Computed values

According to r²SCAN, CsK2Au3 [P4/mmm, #123] (on the lattice of CsRb2Au3) has an average nearest-neighbor distance ⟨dNN⟩ of 3.548 Å and a mean distance between the potassium site and the 8 closest atoms of 3.516 Å. According to r²SCAN, SiC [I212121] (+1% biaxial strain in the (001) plane, other dimensions held) has an average nearest-neighbor distance ⟨dNN⟩ of 1.815 Å, a shortest Si–X distance (X in the first shell) of 1.927 Å and a longest Si bond length in the first coordination shell of 2.233 Å. At the r²SCAN level, Ba2ZnSbO6 [Fm-3m, #225] (on the lattice of Ba2MgSbO6) shows an average nearest-neighbor distance ⟨dNN⟩ of 2.184 Å and a mean distance between the zinc site and the 6 closest atoms of 2.106 Å. At the r²SCAN level, cubic lutetium dihydride (+4.5% shear strain between [001] and [110]) shows an average nearest-neighbor distance ⟨dNN⟩ of 2.140 Å, a shortest Lu–X distance (X in the first shell) of 2.140 Å and a longest Lu bond length in the first coordination shell of 2.186 Å. According to r²SCAN, Cs2NaInBr4 [P2/m] (on the lattice of Cs2NaInI4) has an average nearest-neighbor distance ⟨dNN⟩ of 3.519 Å and a mean distance between the bromine site and the 6 closest atoms of 3.640 Å. At the r²SCAN level, AgAlS2 (silver aluminum disulfide) [R-3m, #166] (+2% biaxial strain in the (0001) plane, other dimensions held) shows an average nearest-neighbor distance ⟨dNN⟩ of 2.384 Å, a shortest Al–X distance (X in the first shell) of 2.435 Å and a longest Al bond length in the first coordination shell of 2.435 Å. At the PBEsol level, CaAgAs [I4/mmm, #139] (on the lattice of CaLiAs) shows an average nearest-neighbor distance ⟨dNN⟩ of 2.862 Å and a mean distance between the silver site and the 8 closest atoms of 2.856 Å. According to rVV10, Pb2NiF6 [P-3, #147] (on the lattice of Sn2NiF6) has an average nearest-neighbor distance ⟨dNN⟩ of 2.158 Å and a mean distance between the lead site and the 9 closest atoms of 2.623 Å. At the HSE06 level, ordered Cd0.2Zn0.8O [R3m, #160] (+3% biaxial strain in the (0001) plane, other dimensions held) shows an average nearest-neighbor distance ⟨dNN⟩ of 2.016 Å, a shortest O–X distance (X in the first shell) of 1.981 Å and a longest O bond length in the first coordination shell of 2.245 Å. According to r²SCAN, BeZnGe2Sb3P [P1, #1] (on the lattice of BeZnSi2Sb3P) has an average nearest-neighbor distance ⟨dNN⟩ of 2.330 Å and a mean distance between the germanium site and the 4 closest atoms of 2.549 Å. According to HSE06, BeZnPbTe3 [Cc, #9] (on the lattice of BeZnCdTe3) has an average nearest-neighbor distance ⟨dNN⟩ of 2.521 Å and a mean distance between the lead site and the 4 closest atoms of 3.064 Å. At the HSE06 level, Al3BN2P2 [P-4m2, #115] (+2.4% biaxial strain in the (001) plane, other dimensions held) shows an average nearest-neighbor distance ⟨dNN⟩ of 1.988 Å, a shortest Al–X distance (X in the first shell) of 1.956 Å and a longest Al bond length in the first coordination shell of 1.976 Å.